{"compound": "L10 AuCu", "system": "silver dopant on a gold site, 1 of 16 replaced", "method": "r²SCAN", "electronic density of states near the Fermi level (within about 0.4 eV) [states/eV per atom]": 0.262}
{"compound": "PtCoO2", "space_group": "R-3m", "system": "In substituting for Co, 1 in 7", "method": "HSEsol", "electronic density of states near the Fermi level (within about 0.4 eV) [states/eV per atom]": 0.092}
{"compound": "cobalt aluminum silicide Co2AlSi2", "space_group": "P-3m1", "method": "LDA", "electronic density of states near the Fermi level (within about 0.4 eV) [states/eV per atom]": 0.333}
{"compound": "strontium iridium nitride Sr3IrN3", "space_group": "P6_3/m", "method": "HSE06", "electronic density of states near the Fermi level (within about 0.4 eV) [states/eV per atom]": 0.413}
{"compound": "beta′-Mg9Si5", "system": "manganese dopant on a silicon site (site 3 of 3), 1 of 10 replaced", "method": "HSE06", "electronic density of states near the Fermi level (within about 0.4 eV) [states/eV per atom]": 0.160, "spin polarisation of the electronic states near the Fermi level [%]": -22.84, "total spin moment per cell [μB]": 4.798, "largest single-site spin moment (m_max) [μB]": 4.672}
{"compound": "Ni2Cu4Al9 intermetallic", "space_group": "P-3m1", "system": "zinc dopant on a copper site (next to 8 Al and 3 Ni), 1 of 12 replaced", "method": "vdW-DF2", "electronic density of states near the Fermi level (within about 0.4 eV) [states/eV per atom]": 0.284}
{"compound": "MnNiZn6 intermetallic", "space_group": "P4/mmm", "method": "r2SCAN+rVV10", "electronic density of states near the Fermi level (within about 0.4 eV) [states/eV per atom]": 0.324, "spin polarisation of the electronic states near the Fermi level [%]": -7.66, "largest single-site spin moment (m_max) [μB]": 3.570}
{"compound": "vanadium gold silicide V6AuSi", "space_group": "Pm-3", "method": "PBEsol", "electronic density of states near the Fermi level (within about 0.4 eV) [states/eV per atom]": 1.303, "spin polarisation of the electronic states near the Fermi level [%]": -1.34, "largest single-site spin moment (m_max) [μB]": 0.148}
{"compound": "Y2Co2Ga intermetallic", "space_group": "C2/m", "system": "mercury dopant on a gallium site, 1 of 6 replaced", "method": "r²SCAN", "electronic density of states near the Fermi level (within about 0.4 eV) [states/eV per atom]": 0.722, "spin polarisation of the electronic states near the Fermi level [%]": -23.54, "largest single-site spin moment (m_max) [μB]": 1.300}
{"compound": "Fe4Pt4Ni5 intermetallic", "space_group": "P-1", "system": "neutral platinum antisite on the iron site, 26 atoms per supercell", "method": "LDA", "electronic density of states near the Fermi level (within about 0.4 eV) [states/eV per atom]": 0.981, "spin polarisation of the electronic states near the Fermi level [%]": -43.33, "total spin moment per cell [μB]": 29.96, "largest single-site spin moment (m_max) [μB]": 2.893}
{"compound": "copper rhodium selenide Cu2RhSe4", "space_group": "P2/m", "system": "neutral selenium-site vacancy (next to 2 Cu and 2 Rh), 28 atoms per supercell", "method": "r²SCAN", "electronic density of states near the Fermi level (within about 0.4 eV) [states/eV per atom]": 0.411}
{"compound": "B11 TiAg", "space_group": "P4/nmm", "system": "Na substituting for Ti, 1 in 16", "method": "HISS", "electronic density of states near the Fermi level (within about 0.4 eV) [states/eV per atom]": 0.335}
{"compound": "platinum indium germanide Pt5InGe", "space_group": "P4/mmm", "system": "copper dopant on a platinum site (12-fold site), 1 of 20 replaced", "method": "HSE06", "electronic density of states near the Fermi level (within about 0.4 eV) [states/eV per atom]": 0.260}
{"compound": "Hf2Al2Si2C5", "space_group": "R3m", "system": "neutral Si-on-Al antisite (3-fold site), 44-atom cell", "method": "r²SCAN", "electronic density of states near the Fermi level (within about 0.4 eV) [states/eV per atom]": 0.172}
{"compound": "cobalt rhodium sulfide CoRh2S4", "space_group": "Fd-3m", "method": "r²SCAN", "electronic density of states near the Fermi level (within about 0.4 eV) [states/eV per atom]": 0.605}
{"compound": "V7Mo", "space_group": "R-3m", "method": "MS-PBEl", "electronic density of states near the Fermi level (within about 0.4 eV) [states/eV per atom]": 1.467}